Calculated properties

crystal & symmetry & system & theory & result \\
\hline
intermetallic MnAu$_2$Ga & Fm$\bar{3}$m & - & PBEsol & DOS near E$_F$ (about ±0.4 eV) 0.408 states/eV per atom; spin polarisation near the Fermi level -18.84 %; maximum local spin moment 3.835 μ_B \\
intermetallic Mg$_4$Co & I4/m & Cd at the Mg position, 1 in 20 & HSE06 & substitution energy -0.1 eV \\
cerium cobalt silicide CeCoSi$_2$ & Cmcm & Al at the Si position (3-fold site), 1 in 16 & HSE06 & DOS near E$_F$ (about ±0.4 eV) 0.559 states/eV per atom \\
Ti$_7$C$_3$N$_4$ & R$\bar{3}$m & - & v2-sregTM & DOS near E$_F$ (about ±0.4 eV) 0.328 states/eV per atom \\
Tl3ClBr2 & Immm & (100) surface, 11.5 Å film & mTASK & electron affinity (EA) 1.2 eV \\
intermetallic IrCoNi$_2$Al$_4$ & R$\bar{3}$m & Pd at the Ir position, 1 in 4 & PBEsol & substitution energy 0.1 eV \\
Cs$_2$IrOCl$_5$ & Cmcm & N at the O position, 1 in 4 & HISS & theoretical occupied-unoccupied gap 2.838 eV; total spin magnetic moment of the cell 7 μ_B; maximum local spin moment 0.878 μ_B \\
cesium scandium molybdenum oxide CsScMo$_2$O$_8$ & P$\bar{3}$m1 & - & r²SCAN & a-axis lattice constant 5.837 Å; unit-cell parameter c 8.078 Å \\
Ti8In & I4/mmm & (001) surface, 5.9 Å film & r²SCAN & surface energy σ 1.8 J m⁻² \\
Sr$_2$Ca$_2$SbBiO & I4mm & - & SevenNet-l3i5+D3(BJ) (machine-learned potential) & heat of formation -1.7 eV atom⁻¹ \\
Au5In2 & C2/c & (001) surface, 11.3 Å film & HSE06 & theoretical bandgap 0.0 eV \\
Sn$_2$Ge$_2$Si$_9$C & Cm & - & HSE06 & heat of formation 0.2 eV atom⁻¹ \\